With r2SCAN, we obtain for a neutral gallium vacancy defect (next to 4 Sb) in In2Ga2AsSb3 (P1) (32-atom supercell) an average outward breathing displacement of the defect's nearest neighbours of -0.295 Å and a greatest distance moved by any host atom of 0.450 Å.
Calculations on a neutral tungsten-on-vanadium antisite defect in VW2N3 (R32) (24-atom supercell) with LDA yield an average outward breathing displacement of the defect's nearest neighbours of 0.026 Å and a greatest distance moved by any host atom of 0.028 Å.